{"compound": "mercury telluride", "space_group": "P3221, no. 154", "system": "Co replacing Hg (CoHg), Co doping level: 8.33%", "method": "HSE", "calculated widest gap near the Fermi level [eV]": 1.212, "calculated gap between filled and empty levels [eV]": 1.212, "net spin moment of the cell [μB]": 3, "largest spin moment on one atom [μB]": 2.599, "measured": "undoped HgTe (F-43m): band gap = 0.0 eV (300 K)"}
{"compound": "Al5Si", "space_group": "P-62m, no. 189", "system": "(10-10) facet, 4.2 Å thin film", "method": "DFT-LDA", "surface energy [J/m2]": 1.11}
{"compound": "ordered Si0.25Ge0.75C", "space_group": "Cm, no. 8", "method": "GFN1-xTB (tight binding)", "remark": "doubtful: it includes the strain energy of another functional's geometry", "energy of mixing from SiC and GeC in the P63mc structure [meV/atom]": -57.83}
{"compound": "Ti2CoNi2Si10", "space_group": "R-3m", "system": "neutral Si vacancy (next to 1 Co, 3 Ni and 6 Si), 45-atom cell, from the pure elements", "method": "r²SCAN", "formation energy [eV]": 1.65}
{"compound": "Mg5Sc3", "space_group": "I4/mmm, no. 139", "system": "(100) facet, 5.0 Å thin film", "method": "r²SCAN", "mean distance to the nearest neighbour [Å]": 3.020, "distance between the film's outermost nuclei [Å]": 3.323, "shortest distance between two atoms [Å]": 2.964}
{"compound": "NaGaGeS4", "space_group": "I-4, no. 82", "system": "Si replacing Ge (SiGe), 1-in-4 replacement", "method": "SevenNet-0 (machine-learned potential)", "substitution energy [eV]": -0.99}
{"compound": "Pd4Au5", "space_group": "Immm", "system": "(001) surface, 11.9 Å film", "method": "r²SCAN", "calculated band gap [eV]": 0.00}
{"compound": "YCoGa", "space_group": "P-62m, no. 189", "method": "GGA-PBEsol", "lowest optical phonon at the zone centre (negative if imaginary) [cm⁻¹]": 108.4}
{"compound": "Y2Co2Zn", "space_group": "Immm, no. 71", "system": "(100) facet, 8.1 Å thin film", "method": "HSE", "density of states within about 0.2 eV of the Fermi level [states/eV per atom]": 0.431}
{"compound": "CrPd2Au", "space_group": "P4/mmm, no. 123", "method": "vdW-DF-C09", "density of states within about 0.4 eV of the Fermi level [states/eV per atom]": 0.968, "spin polarisation near the Fermi level [%]": 68.57, "largest spin moment on one atom [μB]": 3.403}
{"compound": "ordered In0.75Al0.25P0.5Sb0.5", "space_group": "P1, no. 1", "system": "Si replacing Al (SiAl) (next to 3 P and 1 Sb), 1-in-4 replacement", "method": "MACE-MPA-0 (machine-learned potential)", "substitution energy [eV]": 1.34}
{"compound": "ScAuAg", "system": "film, in (100) orientation,, thickness of about 9 Å, with substitution of the outermost Ag by Pd", "method": "r²SCAN", "work function [eV]": 3.88}
{"compound": "selenium dioxide", "space_group": "Pmc21, no. 26", "system": "Pb replacing Se (PbSe) (site 2 of 2), Pb doping level: 12.5%", "method": "HSE", "calculated widest gap near the Fermi level [eV]": 2.102, "calculated gap between filled and empty levels [eV]": 2.102}
{"compound": "Au5InGe", "space_group": "P4/mmm, no. 123", "system": "neutral interstitial B (B_i), supercell of 28 atoms", "method": "r²SCAN", "density of states within about 0.4 eV of the Fermi level [states/eV per atom]": 0.305}
{"compound": "Be4SbAsN6", "space_group": "Cm, no. 8", "method": "HSE", "volume [Å³/atom]": 9.1}
{"compound": "TiSi2", "space_group": "P3212", "system": "Li substituting for Si, 1 in 18", "method": "HSE", "density of states within about 0.4 eV of the Fermi level [states/eV per atom]": 0.349}
{"compound": "Li3UO4", "space_group": "I4/mmm", "system": "(100) surface, 6.7 Å film", "method": "PBEsol+U", "largest spin moment on one atom [μB]": 0.835}
{"compound": "IrZn8", "space_group": "I4/mmm", "system": "(100) surface, 12.2 Å film", "method": "r²SCAN", "surface energy [J/m2]": 1.02}
{"compound": "Y4CSeS", "space_group": "Imma, no. 74", "method": "PET-OMAD-S (machine-learned potential)", "bulk modulus [GPa]": 69}
{"compound": "gallium tantalate", "space_group": "I41md, no. 109", "method": "DFT-LDA", "remark": "doubtful: it includes the strain energy of another functional's geometry", "formation energy [eV/atom]": -2.78}
{"compound": "LiScPb2O6", "space_group": "R3", "system": "In substituting for Pb (site 1 of 2), 12.5% In", "method": "GGA-PBEsol", "net spin moment of the cell [μB]": 1, "largest spin moment on one atom [μB]": 0.110}
{"compound": "Sb2OSSe", "space_group": "C2/m, no. 12", "system": "2D form, 1L", "method": "MACE-MPA-0+D3(BJ) (machine-learned potential)", "formation energy [eV/atom]": -0.61}
{"compound": "Ba2MgAg3Zn4", "space_group": "C222, no. 21", "system": "Al replacing Zn (AlZn) (site 1 of 3), 1-in-12 replacement", "method": "SOGGA", "density of states within about 0.4 eV of the Fermi level [states/eV per atom]": 0.578}
{"compound": "MoCu3RuNi3", "space_group": "Pmm2, no. 25", "method": "PET-OMat-S (machine-learned potential)", "volume [Å³/atom]": 12.3}